First-principles data

crystal, symmetry, method, remark, incompressibility [GPa]
Eu2Co3RuSi4, C222, r2SCAN meta-GGA, -, 108
NbVMn2, P4/mmm, r2SCAN meta-GGA, -, 240
CdZnSiGeAs4, I-4, r2SCAN meta-GGA, -, 68
MgCdHg2S4, I-42m, GGA-PBEsol, -, 60
NaCaClBr2, Cmcm, PET-OMat-S (machine-learned potential), -, 19
ZrMnZn4, F-43m, PET-OMat-S (machine-learned potential), -, 81
Mg4SiGeO8, F-43m, GGA-PBEsol, -, 174
HfP2O6ClF, P3m1, SevenNet-0+D3(BJ) (machine-learned potential), -, 33
HfZrCS, R3m, MACE-MPA-0 (machine-learned potential), -, 174
Y3Pd3Si2Ge, P-62m, PET-OMat-S (machine-learned potential), -, 103
MgFeAlO4, Imma, rigid-ion Morse (force field), not the ground state, 205
Co4AgSe8, F-43m, PET-OMat-S (machine-learned potential), -, 54
Zr2Rh2Ag, P4/mbm, SevenNet-l3i5 (machine-learned potential), -, 135
Pd3Pt3NiSn, Amm2, SevenNet-0 (machine-learned potential), -, 185
PtAl4Ga, P4/mmm, GGA-PBEsol, -, 102
Cd4HgS2Te2Se, Cm, Stillinger-Weber (force field), -, 51
Co4Pt3, I4/mmm, EAM (force field), -, 208
Mg2Pb2SnS5, R-3m, MACE-MPA-0 (machine-learned potential), -, 56
MgY2Cd4, C2/m, r2SCAN meta-GGA, -, 60
Sc2ZrO, P6_3/mmc, SevenNet-l3i5 (machine-learned potential), doubtful: it relaxed to a cell whose proportions differ from the given one's by over 8%, 96
CoPtZn2, Fm-3m, PET-OMat-S (machine-learned potential), -, 166
Fe2Co, P-3m1, GGA-PBEsol, -, 216
Pb2SnSSe2, Imm2, GGA-PBEsol, -, 57
Ta6RhNi, Pm-3, PET-OMat-S (machine-learned potential), -, 198
HfNi6Si6, P6/mmm, SevenNet-0 (machine-learned potential), -, 180
Ti3AgAl4, P2/m, GGA-PBEsol, -, 118
Cu2CdSiSSe3, Cm, PET-OMAD-S (machine-learned potential), -, 70
SrCuSb, P6_3/mmc, GGA-PBEsol, -, 54
MgHgZn2S4, Cm, HSE06 hybrid DFT, -, 65
Ru2Ge, Pnma, PET-OMat-S (machine-learned potential), -, 226
ScPO3, R3m, SevenNet-0 (machine-learned potential), -, 63
Nb3Zr3GeSi2, P-62m, PET-MAD-S 1.6 (machine-learned potential), -, 139